Calculated properties

MgB9N(10-11) [R-3m] covered by Ta5Si3(211) [I4/mcm] / r2SCAN+rVV10 / closest atomic contact across the interface: 2.01 angstrom / interface dipole: 0.20 eV
monolayer MoSeS stacked on monolayer In2Se3-oct / r2SCAN+rVV10 with HSE06 band edges (remark: this method failed a lab check: barrier for holes) / valence-band edge of the bottom layer above that of the top layer: -0.514 eV
P-3m1 Mg(OH)2(0001) on Fm-3m Ir(111) / r2SCAN+rVV10 (remark: carriers leaked into the film; this method missed its lab check) / ion-clamped dielectric constant of the film perpendicular to its plane: 2.58
B in place of Si at the interface of C49-TiSi2(021) on Si(110), 1.19×10¹⁴ per cm² / r²SCAN (remark: the contact is strongly strained; an idealized interface; this method failed its lab check) / total energy with the impurity replacing Si in the interior of Si minus that with it at the main interface site: 0.88 eV / ΔE vs. main interface site (Si site, atomic layer 5 of Si): 0.68 eV / relative energy (Si site in the 3rd Si atomic layer vs. main interface site): 0.37 eV / energy for Si-site substitution in the second atomic layer of Si with respect to the main interfacial site: 0.00 eV / energy change on moving the impurity from the main interface site to a substitutional site in the first silicon atomic layer: 0.15 eV / site energy referenced to the main interface site, substitution for Si, fourth atomic plane of C49-TiSi2: 0.23 eV
film of TaB2 on GaAs(110) / r2SCAN with HSE06 band edges (remark: this method failed a lab check: a barrier's change between two contacts on one III–V crystal; this method failed a lab check: a barrier's change between two nitrides or other such compounds on Si or Ge) / barrier height Φ_Bn: 0.31 eV / barrier height Φ_Bp: 0.92 eV
Nb0.7B0.3O2.2 on GaN / r2SCAN with hybrid band edges (remark: a learned potential made the glass) / hole tunneling barrier: 1.551 eV
NiAl(110) [Pm-3m] covered by Zr3GeO8(103) [I-42m] / r2SCAN+rVV10 (remark: an idealized interface; this method failed its lab check) / relaxed-ion inverse interface capacitance: 0.5 m²/F / ΔEOT in the static (relaxed-ion) limit: 0.2 angstrom
Sn(100)/Co2Si-type Ni2Si(100) interface / r2SCAN+rVV10 / ideal work of separation (W_sep): 2.15 J m-2 / W_adh (upper limit 2 × metal surface energy): 1.19 J m-2 / angle of contact: 0 deg / interfacial separation: 1.72 angstrom
AlN(10-10) [P63mc]/Sr2Ge(100) [Pnma] heterojunction / r2SCAN+rVV10 with HSE06 band edges / valence-band edge of the film above that of the substrate: -3.32 eV / conduction-band edge of the film above that of the substrate: 1.54 eV
SiO2/Si(110):F_i, abrupt interface, 1.59×10¹⁴ atoms/cm² / r²SCAN (remark: another sort of site lies lower; energies inside the insulator are largely the cost of charging the slab; an idealized interface; this method failed its lab check) / energy of an interstitial in bulk Si relative to the main interface site: 1.22 eV / E_rel of the interface interstitial vs. the main interface site: 0.00 eV / substitutional site energy on the O site at the interface, relative to the main interface site: -1.31 eV / energy of an interstitial in bulk SiO2 relative to the main interface site: 2.31 eV / energy difference ΔE (O site in the bulk-like region of SiO2 minus main interfacial site): 1.85 eV
film of TiB2 on 6H-SiC(0001) / r2SCAN with HSE06 band edges (remark: this method failed its lab check) / barrier height Φ_Bn: 0.76 eV / barrier height Φ_Bp: 2.14 eV
MoS2 monolayer in contact with NbC(100) / r2SCAN+rVV10 / unrelaxed W_sep: 0.739 J m-2 / interfacial spacing: 2.95 angstrom / contact work function: 3.700 eV / ΔE_vac on adding the sheet: 0.721 eV
W(110) [Im-3m] on top of AlP(110) [F-43m] / r2SCAN+rVV10 with HSE06 band edges (remark: this method failed a lab check: a barrier's change between two metals on one substrate) / barrier height Φ_Bn: 0.40 eV / barrier height Φ_Bp: 1.87 eV
P-1 HfZrO4(110) on Fm-3m Au(100) / r2SCAN+rVV10 (remark: an idealized interface; this method failed its lab check) / frozen-ion inverse interfacial capacitance: 1.3 m²/F / clamped-ion equivalent oxide thickness change ΔEOT: 0.4 angstrom
Al2O3 with a largely disordered Al3Ir metal gate, with 7 O/nm² at the interface / r²SCAN (remark: a learned potential made the glass; this method failed its lab check) / Φ_m,eff: 3.550 eV
Al0.3125Ga0.6875P0.6875Sb0.3125–Hg0.4375Zn0.5625S0.4375Se0.5625 heterointerface, coherently strained to (110)-oriented GaAs0.6875Sb0.3125 / HSE06+SOC (remark: this method failed a lab check: barrier for electrons) / conduction-band edge of the second layer above that of the first layer: -0.941 eV
Ag2BaGeS4(001) [I-42m] covered by TiB2(10-12) [P6/mmm] / r2SCAN+rVV10 / closest atomic contact across the interface: 1.87 angstrom / interface dipole: -1.29 eV
W dopant on the interfacial Ti site of the TiN(001)/Si(001) contact, 0.67×10¹⁴ atoms/cm² / r²SCAN (remark: the contact is strongly strained; an idealized interface; this method failed its lab check) / bulk-to-interface segregation energy ΔE_seg (TiN bulk reference): -0.94 eV
WSi2/Si interface with WSi2(110) ∥ Si(001) / HSE (remark: an idealized interface; the same calculation in r2SCAN failed its lab check) / Schottky barrier height for electrons: 0.83 eV / p-type Schottky barrier height: 0.32 eV
Fm-3m Mg2Ge(111) on R-3c Fe2O3(0001) / r2SCAN+rVV10 / separation work: 2.34 J m-2 / closest atomic contact across the interface: 1.95 angstrom / interface dipole: -0.43 eV
Cu3Au(111)/C-ended tungsten carbide-type WC(0001) interface / r2SCAN+rVV10 / ideal work of separation (W_sep): 3.62 J m-2 / W_adh (upper limit 2 × metal surface energy): 3.26 J m-2 / angle of contact: 0 deg / interfacial separation: 1.57 angstrom
F-43m InAs(110) on Imma Zn2SnO4(010) [spinel (110)] / r2SCAN+rVV10 with HSE06 band edges / valence-band edge of the film above that of the substrate: 2.00 eV / conduction-band edge of the film above that of the substrate: -0.53 eV
Sb in place of Si at the interface of CoSi2(110) on Si(110), 1.59×10¹⁴ per cm² / HSE (remark: the contact is strongly strained; an idealized interface; the same calculation in r2SCAN failed its lab check) / total energy with the impurity replacing Si in the interior of Si minus that with it at the main interface site: 0.75 eV / relative energy (Si site in the 3rd Si atomic layer vs. main interface site): 0.43 eV / energy change on moving the impurity from the main interface site to a substitutional site in the first silicon atomic layer: 0.00 eV / energy difference ΔE (Si site in the bulk-like region of CoSi2 minus main interfacial site): 0.84 eV
Os(0001)/FeSi-type CoSi(001) interface / r2SCAN+rVV10 / ideal work of separation (W_sep): 4.27 J m-2 / W_adh (upper limit 2 × metal surface energy): 4.27 J m-2 / angle of contact: 80 deg / interfacial separation: 1.97 angstrom